First-principles data

Crystal  System  Method  Remark  Binding energy of the Ru 3d5/2 photoemission line (zero at the Fermi level, calibrated using one measured line) [eV]  Ru 3d5/2 binding energy shift relative to the substrate peak [eV]  Initial-state part of BE(Ru 3d5/2) − BE(substrate Ru 3d5/2) [eV]  Final-state term of ΔEB(Ru 3d5/2) relative to the substrate peak [eV]
uncovered (0001) face of ruthenium  surface Ru atom (bonded to H and 9 Ru, and to C of the adsorbate; 0.1 Å above the adsorbate-free surface's top heavy atom) beside the adsorbed product of the step NMe2* → MeN=CH2* + H* (earlier: NMe2 is adsorbed alone), θ = 0.99 nm⁻²  r2SCAN ΔSCF on r2SCAN+rVV10 geometries  its lab check passed, but had no case like this; the product may have lower forms  279.73  -0.27  -0.28  0.01